Calculated properties

At the r²SCAN+U level, orthorhombic CdFeInTiO6 (Pmn21, no. 31) shows a net magnetic moment μ of 0.00 μB/atom.

At the r²SCAN level, rhombohedral Nb5Al2C3 (R-3m, no. 166) shows a net magnetic moment μ of 0.00 μB/atom.

According to r²SCAN, orthorhombic Al6Ge (Amm2, no. 38) has a net magnetic moment μ of 0.00 μB/atom.

At the r²SCAN+rVV10 level, tetragonal ZnIn2SnSb4 (P-421m, no. 113) shows a net magnetic moment μ of 0.00 μB/atom.

At the r²SCAN+rVV10 level, rhombohedral Pt3P4 (R-3m, no. 166) shows a net magnetic moment μ of 0.00 μB/atom.

According to r²SCAN, orthorhombic HoPdAs (Pnma, no. 62) (remark: 4f moments left out) has a net magnetic moment μ of 0.00 μB/atom.

According to r²SCAN+U, tetragonal CoV2O4 (I41/amd, no. 141) has a net magnetic moment μ of 0.14 μB/atom. In experiments on CoV2O4 (spinel, Fd-3m), the saturation moment per atom is 0.19 μB.

At the optB86b-vdW level, CuBi (P21/c) shows a net magnetic moment μ of 0.00 μB/atom.

At the r²SCAN+rVV10 level, Cr2GeTe3 (P21/m) (remark: the magnetic order is undecided) shows a net magnetic moment μ of 1.16 μB/atom.

At the r²SCAN+rVV10 level, orthorhombic Sr2PtGe (Amm2, no. 38) shows a net magnetic moment μ of 0.00 μB/atom.

At the r²SCAN+rVV10 level, hexagonal NbNi2As3 (P63/mmc, no. 194) shows a net magnetic moment μ of 0.00 μB/atom.

According to r²SCAN, Mn3Ni24Ge5 (P4/mmm) (remark: the magnetic order is undecided) has a net magnetic moment μ of 0.55 μB/atom.